We ran MACE-MPA-0 (machine-learned potential) on V9Te5Se3 (P1, #1) and found that its volume is 19.8 Å^3/atom.
We ran PBEsol+SOC on a PuBi(1 1 0) slab (Fm-3m, #225) (slab thickness = 13.4 Å) (remark: not the ground state) and found that its E_surf is 1.03 J m-2.
We ran r2SCAN+SOC on PdGa3 (Cmcm, #63) (remark: doubtful: it includes the strain energy of another functional's geometry) and found that its heat of formation is -0.31 eV atom⁻¹.
When silicon-site zinc (Zn_Si) in C40 CrSi2 (P6222, #180) (substitution level 1/18) is calculated with DFT-r2SCAN, the computed energy gap between occupied and unoccupied states is 0.000 eV.
When a L12-ordered CrPt3(3 1 1) slab (slab thickness = 3.5 Å) is calculated with DFT-PBEsol, the E_surf is 2.40 J m-2.
When Sn2PtS6 (C2/m, #12) is calculated with r2SCAN+D3(BJ), the volume is 21.6 Å^3/atom.
We ran DFT-r2SCAN on the (100) surface of AuSn (Pnma) (4.3 Å film) and found that its E_surf is 0.59 J m-2.
When Ti8Cd2CuAg (Pmm2) is calculated with EV93, the DOS near EF (about ±0.4 eV) is 0.947 states/eV per atom.
We ran TM on a neutral magnesium-on-aluminum antisite (Mg_Al) (site 1 of 2) in MgHf12Al3 (P4/mmm, #123) (supercell of 32 atoms) and found that its DOS near EF (about ±0.4 eV) is 0.806 states/eV per atom.
When a neutral vacant copper site (Va_Cu) in Cu2Al5 (R-3m, #166) (supercell of 49 atoms, under aluminum-rich conditions) is calculated with DFT-r2SCAN, the E_f is 0.65 eV.
We ran DFT-HSE06 on neutral interstitial aluminum (Al_i) in Mg9In2Al (P4/mmm, #123) (supercell of 48 atoms) and found that its DOS near EF (about ±0.4 eV) is 0.344 states/eV per atom.
When germanium-site bismuth (Bi_Ge) (site 2 of 7) in Ge7SSe3Te3 (Cm, #8) (substitution level 1/28) is calculated with SG4, the computed widest DOS gap near the Fermi level EF is 0.251 eV and the computed energy gap between occupied and unoccupied states is 0.000 eV.
We ran DFT-PBEsol on a neutral titanium-on-copper antisite (Ti_Cu) in TiRhPdCu (Pmmm, #47) (supercell of 32 atoms) and found that its DOS near EF (about ±0.4 eV) is 0.565 states/eV per atom.
When a neutral vacant strontium site (Va_Sr) (3-fold site) in Sr2HgPBi (P21/m, #11) (supercell of 30 atoms) is calculated with DFT-r2SCAN, the average outward breathing displacement of the defect's nearest neighbours is 0.138 angstrom and the maximum displacement of a host atom from its unrelaxed position is 0.238 angstrom.
We ran DFT-HSE06 on a neutral vacant selenium site (Va_Se) (site 2 of 2) in Pb8S4Se3Te (P-1, #2) (supercell of 32 atoms) and found that its computed widest DOS gap near the Fermi level EF is 0.426 eV and its computed energy gap between occupied and unoccupied states is 0.426 eV.
We ran r2SCAN+SOC on a neutral Cu-on-Au antisite (11-fold site) in Au4AgCu2 (Pbam) (28-atom cell) and found that its DOS near EF (about ±0.4 eV) is 0.306 states/eV per atom.
We ran PET-OMat-S (machine-learned potential) on a neutral vacant selenium site (Va_Se) (site 1 of 3) in Sc6BSe5 (C2/m, #12) (36-site supercell, all Δμ = 0 relative to the elemental phases) and found that its E_f is 3.91 eV.
We ran HSE06+D3(BJ) on ZrSnSe4 (Pmn21, #31) (remark: doubtful: it includes the strain energy of another functional's geometry) and found that its heat of formation is -0.91 eV atom⁻¹.
We ran DFT-PBEsol on a neutral vacant strontium site (Va_Sr) (site 1 of 3) in BaSr5Mg4 (P4/mmm, #123) (40-site supercell, all Δμ = 0 relative to the elemental phases) (remark: doubtful) and found that its E_f is 1.43 eV.
We ran SG4 on a CaAu2AgZn2(11-20) slab (P-3m1, #164) (slab thickness = 8.9 Å) (remark: doubtful) and found that its DOS near EF (about ±0.2 eV) is 0.426 states/eV per atom.
We ran DFT-r2SCAN on Pd substituting for Pt in BaPtP2 (P2/m) (1 in 8) and found that its DOS near EF (about ±0.4 eV) is 0.117 states/eV per atom.
When mercury-site gold (Au_Hg) in LiHg2TlS4 (I-42m, #121) (substitution level 1/8) is calculated with DD-r2SCANH, the computed energy gap between occupied and unoccupied states is 0.000 eV and the largest local spin magnetic moment μ_spin is 0.251 μB.
We ran r2SCAN+SOC on Sc3GeTe2 (Fddd, #70) (remark: doubtful: it includes the strain energy of another functional's geometry) and found that its heat of formation is -1.28 eV atom⁻¹.
When a Mg2Pb2SnS5(11-20) slab (R-3m, #166) (slab thickness = 7.9 Å) is calculated with TASK, the ionization potential (IP) is 5.01 eV.